First-principles data

Formula  Symmetry  Method  Result
Bi2 Fe1 Hf3 Zr3  P-62m, No. 189  HSE03  stiffness matrix element C33 183.3 GPa; stiffness matrix element C44 89.18 GPa; isotropic Poisson ratio (VRH) 0.263
Co2Cu2Al  R-3m  DFT-PBEsol  stiffness matrix element C33 374.0 GPa; stiffness matrix element C44 71.33 GPa; isotropic Poisson ratio (VRH) 0.303; polycrystalline P-wave velocity 6.105 km s⁻¹; speed of sound (shear waves, polycrystal) 3.243 km s⁻¹; θD from the mean sound velocity 482.3 K
Au1 Pt2 Zn3  P4/mmm, No. 123  DFT-PBEsol  stiffness matrix element C33 194.8 GPa; stiffness matrix element C44 60.60 GPa; isotropic Poisson ratio (VRH) 0.375; polycrystalline P-wave velocity 3.995 km s⁻¹; speed of sound (shear waves, polycrystal) 1.785 km s⁻¹; θD from the mean sound velocity 246.2 K
Mo3 Nb2 Ti1  P4/mmm, No. 123  DFT-PBEsol  stiffness matrix element C33 323.5 GPa; stiffness matrix element C44 32.60 GPa; isotropic Poisson ratio (VRH) 0.388; polycrystalline P-wave velocity 5.591 km s⁻¹; speed of sound (shear waves, polycrystal) 2.392 km s⁻¹; θD from the mean sound velocity 319.6 K
YNiZn4  P-6m2  DFT-PBEsol  stiffness matrix element C33 207.1 GPa; stiffness matrix element C44 55.48 GPa; isotropic Poisson ratio (VRH) 0.286
Au4 Cs1 Rb3  R-3m, No. 166  DFT-PBEsol  stiffness matrix element C33 30.20 GPa; stiffness matrix element C44 7.44 GPa; isotropic Poisson ratio (VRH) 0.275; polycrystalline P-wave velocity 1.925 km s⁻¹; speed of sound (shear waves, polycrystal) 1.073 km s⁻¹; θD from the mean sound velocity 110.3 K
Cd1 Mg2 S3 Se1 Zn1  P4/mmm, No. 123  DFT-PBEsol  stiffness matrix element C33 148.5 GPa; stiffness matrix element C44 42.26 GPa; maximum zone-centre vibrational frequency of the computational cell 279.0 1/cm; isotropic Poisson ratio (VRH) 0.265; polycrystalline P-wave velocity 5.581 km s⁻¹; speed of sound (shear waves, polycrystal) 3.157 km s⁻¹
Ga1 In1 Rh3 S2  R-3m, No. 166  DFT-HSE06  stiffness matrix element C33 204.0 GPa; stiffness matrix element C44 39.99 GPa; maximum zone-centre vibrational frequency of the computational cell 460.6 1/cm; isotropic Poisson ratio (VRH) 0.306; polycrystalline P-wave velocity 4.966 km s⁻¹; speed of sound (shear waves, polycrystal) 2.623 km s⁻¹
In7 Pd2 Sc1  I4/mmm, No. 139  DFT-PBEsol  stiffness matrix element C33 123.6 GPa; stiffness matrix element C44 32.32 GPa; isotropic Poisson ratio (VRH) 0.325; polycrystalline P-wave velocity 3.879 km s⁻¹; speed of sound (shear waves, polycrystal) 1.976 km s⁻¹; θD from the mean sound velocity 236.5 K
Ag8 Ge1  I4/mmm, No. 139  DFT-PBEsol  stiffness matrix element C33 138.1 GPa; stiffness matrix element C44 47.46 GPa; isotropic Poisson ratio (VRH) 0.380; polycrystalline P-wave velocity 3.868 km s⁻¹; speed of sound (shear waves, polycrystal) 1.701 km s⁻¹; θD from the mean sound velocity 223.7 K
Ge2 Sb4 Se3 Te5  R3m, No. 160  rVV10  stiffness matrix element C33 43.02 GPa; stiffness matrix element C44 24.55 GPa; isotropic Poisson ratio (VRH) 0.264
Ag1 Au1 In1 Pd1  I-4m2, No. 119  DFT-PBEsol  stiffness matrix element C33 163.7 GPa; stiffness matrix element C44 53.73 GPa; isotropic Poisson ratio (VRH) 0.400
Pd1 Pt2 Si4  R-3m, No. 166  DFT-PBEsol  stiffness matrix element C33 352.2 GPa; stiffness matrix element C44 45.72 GPa; isotropic Poisson ratio (VRH) 0.393; polycrystalline P-wave velocity 4.938 km s⁻¹; speed of sound (shear waves, polycrystal) 2.074 km s⁻¹; θD from the mean sound velocity 278.5 K
V4ZnAlC2  P-6m2  DFT-PBEsol  stiffness matrix element C33 303.7 GPa; stiffness matrix element C44 121.0 GPa; isotropic Poisson ratio (VRH) 0.220; polycrystalline P-wave velocity 7.758 km s⁻¹; speed of sound (shear waves, polycrystal) 4.650 km s⁻¹; θD from the mean sound velocity 675.2 K
Mo1 Nb5  P4/mmm, No. 123  DFT-PBEsol  stiffness matrix element C33 288.7 GPa; stiffness matrix element C44 27.87 GPa; isotropic Poisson ratio (VRH) 0.396; polycrystalline P-wave velocity 5.294 km s⁻¹; speed of sound (shear waves, polycrystal) 2.198 km s⁻¹; θD from the mean sound velocity 287.5 K
Cu3 Pt2  P4/mmm, No. 123  DFT-HSE06  stiffness matrix element C33 173.1 GPa; stiffness matrix element C44 93.30 GPa; isotropic Poisson ratio (VRH) 0.363
LuTlPo2  R-3m  optB88-vdW  stiffness matrix element C33 52.53 GPa; stiffness matrix element C44 26.14 GPa; isotropic Poisson ratio (VRH) 0.252; polycrystalline P-wave velocity 2.552 km s⁻¹; speed of sound (shear waves, polycrystal) 1.469 km s⁻¹; θD from the mean sound velocity 146.5 K
Co1 F6 Pt1  P-31c, No. 163  AM05  stiffness matrix element C33 107.0 GPa; stiffness matrix element C44 49.17 GPa; largest atomic spin magnetic moment 2.634 μ_B; isotropic Poisson ratio (VRH) 0.310
Ni1 Pd2 Sc4 Zn1  R-3m, No. 166  DFT-PBEsol  stiffness matrix element C33 174.6 GPa; stiffness matrix element C44 28.81 GPa; isotropic Poisson ratio (VRH) 0.359; polycrystalline P-wave velocity 5.010 km s⁻¹; speed of sound (shear waves, polycrystal) 2.349 km s⁻¹; θD from the mean sound velocity 305.9 K
As1 O3 Sc1  R3m, No. 160  SOGGA11  stiffness matrix element C33 70.21 GPa; stiffness matrix element C44 6.27 GPa; isotropic Poisson ratio (VRH) 0.373; polycrystalline P-wave velocity 5.036 km s⁻¹; speed of sound (shear waves, polycrystal) 2.268 km s⁻¹; θD from the mean sound velocity 302.6 K
Y2Ir3Ga  P63/mmc  DFT-PBEsol  stiffness matrix element C33 292.1 GPa; stiffness matrix element C44 48.70 GPa; isotropic Poisson ratio (VRH) 0.320; polycrystalline P-wave velocity 4.620 km s⁻¹; speed of sound (shear waves, polycrystal) 2.380 km s⁻¹; θD from the mean sound velocity 305.7 K
Zr2NbSi2  P4/mbm  DFT-PBEsol  stiffness matrix element C33 241.1 GPa; stiffness matrix element C44 129.4 GPa; maximum zone-centre vibrational frequency of the computational cell 441.3 1/cm; isotropic Poisson ratio (VRH) 0.222; polycrystalline P-wave velocity 6.995 km s⁻¹; speed of sound (shear waves, polycrystal) 4.184 km s⁻¹
Al2 Ge2 O8 Sr1  P-3, No. 147  DFT-PBEsol  stiffness matrix element C33 127.5 GPa; stiffness matrix element C44 28.36 GPa; isotropic Poisson ratio (VRH) 0.325; polycrystalline P-wave velocity 6.097 km s⁻¹; speed of sound (shear waves, polycrystal) 3.103 km s⁻¹; θD from the mean sound velocity 423.5 K
Ga2 La1 Ni1 Rh1  P4/nmm, No. 129  DFT-PBEsol  stiffness matrix element C33 169.1 GPa; stiffness matrix element C44 37.59 GPa; isotropic Poisson ratio (VRH) 0.354; polycrystalline P-wave velocity 4.524 km s⁻¹; speed of sound (shear waves, polycrystal) 2.148 km s⁻¹; θD from the mean sound velocity 277.1 K
Au1 Cu2 Mg1  I4/mmm, No. 139  DFT-PBEsol  stiffness matrix element C33 153.5 GPa; stiffness matrix element C44 73.90 GPa; isotropic Poisson ratio (VRH) 0.335